| formula | space group | system | method | remark | formation energy [eV/atom] | observed |
|---|---|---|---|---|---|---|
| PbHgTe2 | R-3m | - | vdW-DF-cx | - | -0.25 | - |
| CdZnSnO4 | Pmma | - | SevenNet-l3i5 (machine-learned potential) | - | -1.42 | - |
| HfVN2 | P-6m2 | - | LAK | doubtful: it includes the strain energy of another functional's geometry | -1.30 | - |
| WO2 | R3m | - | LDA | doubtful: it includes the strain energy of another functional's geometry | -2.26 | WO2 (monoclinic, P21/c): formation enthalpy = -589.5 kJ/mol, or -2.037 eV/atom (298 K) |
| Ca2BiNbO6 | P4/mmm | - | r2SCAN | doubtful: it includes the strain energy of another functional's geometry | -2.33 | - |
| Bi2Sb4SeTe8 | Cm | - | LDA | doubtful: it includes the strain energy of another functional's geometry | -0.14 | - |
| TiN | - | - | PBE | - | -1.75 | formation enthalpy = -336.07 kJ/mol (298 K) |
| TaGe2 | I4/mmm | - | PET-OMAD-S (machine-learned potential) | - | -0.24 | - |
| Sc2InGaO6 | R-3 | ordering with R-3 symmetry, 100% of pairs unlike | LDA | - | -2.91 | - |
| ordered Ga0.5Al0.5N | P4/mmm | - | PBEsol | - | -0.73 | - |
| Pb2MgBr6 | P-3m1 | - | WC | - | -1.23 | - |
| Pt3TeSe5 | P3m1 | - | MACE-MPA-0 (machine-learned potential) | doubtful: it includes the strain energy of another functional's geometry | -0.34 | - |
| Zn2MnFeF10 | P21/c | - | PBE+U | - | -2.64 | - |
| ZrCoH3 | Cmcm | - | PBEsol | - | -0.51 | - |
| Zr2Ta | P3m1 | - | r2SCAN+rVV10 | - | 0.16 | - |
| Sc5InN6 | P2/m | - | PBEsol | - | -1.71 | - |
| Fe2PtNi | Pmmm | - | PBE | - | -0.14 | - |
| KLiO8I2 | R-3m | - | MACE-MPA-0 (machine-learned potential) | - | -0.82 | - |
| ordered CuS0.875Se0.125 | P3m1 | - | RPBE | doubtful: it includes the strain energy of another functional's geometry | -0.04 | - |
| FeCoB2 | I-4m2 | - | PBEsol | - | -0.45 | - |
| Ba2Mg2FeF10 | C2/m | - | PBE+U | - | -3.74 | - |
| B4NPSb2 | R3m | - | PET-OMat-S (machine-learned potential) | - | 0.46 | - |
| Sr2HfNbO6 | P4/mmm | - | PBEsol | - | -3.16 | - |
| Lu2YAlO6 | I4/m | - | PBE | doubtful: it includes the strain energy of another functional's geometry | -3.14 | - |
| TiCoSi | Pnma | - | PBEsol | - | -0.89 | - |
| GaAlO3 | R3 | - | PBEsol | doubtful: it includes the strain energy of another functional's geometry | -2.47 | - |
| CoPtTe2 | P-3m1 | - | r2SCAN | doubtful: it includes the strain energy of another functional's geometry | -0.04 | - |
| Ru6MoSi6 | P6/mmm | - | MACE-MPA-0 (machine-learned potential) | - | -0.19 | - |
| KScMg2F8 | Cm | - | WC | - | -3.54 | - |
| Sn3SeO6 | P-1 | - | LDA | doubtful: it includes the strain energy of another functional's geometry | -1.09 | - |
| NiV2 | Fm-3m | - | PBEsol | - | 0.49 | - |
| Na2Ni3VO8 | Pc | - | PBE+U | - | -1.53 | - |